Simulation summary

Be4O7Se in F-43m was studied in PET-OMat-S+D3(BJ) (machine-learned potential) (remark: without LO-TO splitting), where its highest Γ-point phonon frequency equals 1048 1/cm.